Computed values

MgRh3B (Amm2)
functional: rev-vdW-DF2
theoretical energy band gap: 0.0 eV

RuSbAs (P2₁/c, no. 14)
functional: r²SCAN
average DOS within approximately ±0.4 eV of the Fermi level: 0.659 states/eV per atom
Hill shear modulus: 44.30 GPa
E_VRH: 119.2 GPa
isotropic Poisson ratio (VRH): 0.345
polycrystalline longitudinal elastic wave velocity v_l: 4.750 km/s
shear sound speed (polycrystalline): 2.311 km/s